Computed values

| Formula | Case | Theory | d(H–Cl) at the TS (bond formed) [angstrom] | TS bond length of the As–H bond that is cleaved [angstrom] | TS bond length of the Ga–Cl bond that is cleaved [angstrom] | Lower bound on the imaginary vibrational wavenumber of the transition state [cm⁻¹] |
|---|---|---|---|---|---|---|
| otherwise clean GaAs(001)-c(4×4)α | reaction AsH2C(CH3)3(g) + Cl* → AsHC(CH3)3* + HCl(g) (exchange with a surface group; the molecule's H atom bonds to the surface group's Cl atom, and the rest of the molecule stays on the surface) at a surface Ga atom, a neighbouring As bears H, the dimer is the middle one of its block, 1.28 nm² cell | r²SCAN+rVV10 | 1.49 | 1.86 | 2.59 | 437 |